Calculated properties

We ran r2SCAN+rVV10 on a 4-layer stack of InSe in AbbA BccB AbbA BccB stacking (site order bottom to top, uppercase = anion, symmetric double-gate doping, T_el = 300 K, fixed ions) (remark: not checked against measurements; rough if the carriers fill a light pocket) and found that its Fermi level position with respect to the VBM for 3×10¹³ holes/cm² is 1 meV, its Fermi level position with respect to the VBM for 1×10¹³ holes/cm² is 42 meV, its Fermi level position with respect to the VBM for 0.3×10¹³ holes/cm² is 77 meV, its Fermi level relative to the conduction band minimum at an electron density of 0.3×10¹³ cm⁻² is 56 meV, its Fermi level relative to the conduction band minimum at an electron density of 1×10¹³ cm⁻² is 132 meV and its Fermi level relative to the conduction band minimum at an electron density of 3×10¹³ cm⁻² is 339 meV.
We ran rev-vdW-DF2 on a 3-layer stack of MoS2 in AbA BcB CaC stacking (sites lettered from the bottom, anions in capitals, doped by two symmetric gates, carriers at 300 K, atoms held fixed) (remark: not checked against measurements; rough if the carriers fill a light pocket) and found that its Fermi level position with respect to the VBM for 3×10¹³ holes/cm² is -82 meV, its Fermi level position with respect to the VBM for 1×10¹³ holes/cm² is -16 meV, its Fermi level position with respect to the VBM for 0.3×10¹³ holes/cm² is 26 meV, its Fermi level relative to the conduction band minimum at an electron density of 0.3×10¹³ cm⁻² is -77 meV, its Fermi level relative to the conduction band minimum at an electron density of 1×10¹³ cm⁻² is -44 meV and its Fermi level relative to the conduction band minimum at an electron density of 3×10¹³ cm⁻² is -11 meV.